DFT results

crystal & space group & case & method & remark & calculated Eg [eV] & experiment \\
\hline
Ni3GeSe4 & I-42m & (100) surface, 10.7 Å film & HISS & - & 0.0 & - \\
CaCu2GaGe(010) surface & Imm2 & 12.2 Å slab & HSE06 & - & 0.0 & - \\
BeHgS2 & R3m & - & r2SCAN+D4 & - & 1.2 & - \\
Al2Se2S & P1 & - & vdW-DF-cx & - & 1.9 & - \\
Ba4BiI5(100) surface & Immm & 10.3 Å slab & PBEsol & - & 0.9 & - \\
As & P-3m1 & nanosheet, layer count 4 & OFR2 & - & 0.2 & bulk As (grey amorphous): band gap 1.2 eV (300 K) \\
LaPd2Ga(10-10) surface & P63/mmc & 7.6 Å slab & PBEsol & - & 0.0 & - \\
Cu2SiSeTe2(010) surface & Cmc21 & 10.5 Å slab & PBEsol & doubtful: the gap is so narrow that the bands may be crossed or inverted & 0.0 & - \\
Zr3In(10-10) surface & P63/mmc & 10.8 Å slab & HSE06 & - & 0.0 & - \\
GeRhTe3 & R-3 & nanosheet, 1-layer slab & HSE06+D3 & - & 1.0 & - \\
In2Ga3AsSb4(100) surface & Imm2 & 8.7 Å slab & HSE06 & - & 1.2 & - \\
HfZrO & Cmmm & - & MS-B86bl & - & 0.0 & - \\
Ti4CoGe3 & I4/mcm & - & HISS & - & 0.0 & - \\
HfSn2S3Se3 & R3 & nanosheet, layer count 3 & r2SCAN+D3(BJ) & - & 0.5 & - \\
Zr4Zn2In5 & P2/m & - & HSE06 & - & 0.0 & - \\
Au5Zn4Ge(101) surface & P4/mmm & 6.3 Å slab & HSE12s & - & 0.0 & - \\
Ti2V6C4AsP3 & Cm & - & PBEsol+DMFT & - & 0.0 & - \\
In8Al & - & (100)-oriented slab, thickness ~10 Å, Ga replacing the outermost In atoms & HSE06 & - & 0.0 & - \\
In2Sb2Te5S & Cm & - & HSE06+D3(BJ) & - & 0.0 & - \\
MgCd3Zn2S6 & P31m & - & HSE12 & - & 3.1 & - \\
Ba2HoTaO6 & I4/m & - & HSE06 & - & 5.2 & - \\
AgCNTe & Pnnm & - & M06-SX & - & 2.9 & - \\
Ti3WAl2C2(11-20) surface & P3m1 & 6.0 Å slab & r2SCAN & - & 0.0 & - \\
Zr2TiIr2RhIn3 & Amm2 & - & HSE06 & - & 0.0 & - \\